Simulation summary

| formula | symmetry | case | theory | remark | CBM effective mass [m0] |
|---|---|---|---|---|---|
| AlGa2PAs2 | P3m1 | - | PBEsol+D3 | - | 0.07 |
| MoWSSe3 | Cm | atomically thin sheet, 2 ML | GLLB-SC | - | 0.50 |
| InSbSe3 | R3m | - | LDA (VWN) | - | 0.22 |
| Al3YPN3 | Cm | - | vdW-DF-C09 | - | 0.34 |
| LiGeSiN3 | Cm | - | LDA | - | 0.45 |
| GeHf2N4 | P21/m | - | LAK | - | 0.47 |
| InAlZn2Sc2O8 | Cm | - | PBE | - | 0.29 |
| ZrGeHf4O12 | I222 | - | PBE | - | 0.65 |
| P2S3 | P-1 | - | LDA | doubtful | 0.93 |
| Li4C2S5O | P1 | - | PBE | doubtful | 3.08 |
| Cd2HgS2Se | P3m1 | - | RPBE | - | 0.06 |
| Zn2GaAl3O8 (zinc gallium aluminum oxide) | R-3m | - | PBE | - | 0.31 |
| ZrSSe | P3m1 | atomically thin sheet, 3 ML | GLLB-SC | - | 0.46 |
| InAl2GaO6 (indium aluminum gallium oxide) | R3 | - | PBE+D3 | - | 0.33 |
| Cs4SnPb3Cl12 (cesium tin lead chloride) | Im-3m | - | PBEsol | - | 0.23 |
| HfSnSe4 (hafnium tin selenide) | C2/m | atomically thin sheet, 2 ML | PBE+D3(BJ) | - | 0.46 |